Simulation summary

Y5GaSe5 [C2/m] by r2SCAN+rVV10 -> reflectance at 450 nm 27 %, reflectance at 550 nm 24 %, reflectance at 633 nm 23 %, reflectance at 650 nm 24 %
Sc5NbGa6 [C2/m] by r2SCAN -> average QTAIM atomic volume of Sc 12.1 Å³, average QTAIM atomic volume of Nb 18.7 Å³, average QTAIM atomic volume of Ga 22.9 Å³
Sc3SnN [Cmmm, orthorhombic] by r2SCAN -> DOS(E_F) 0.48 per eV per atom
Li4Dy3TmTe8 [R-3m, rhombohedral] by r2SCAN+rVV10 -> ΔH_f -1.5 eV/atom